First-principles data

amorphous Hf64Zr24Mg12 oxide was studied in r²SCAN (remark: a learned potential made the glass), where its static dielectric constant equals 19.2.
La–Hf–O–N glass (25.4 at.% La, 15.6 at.% Hf, 38.3 at.% O and 20.6 at.% N) was studied in r²SCAN (remark: a learned potential made the glass), where its static dielectric constant equals 23.4.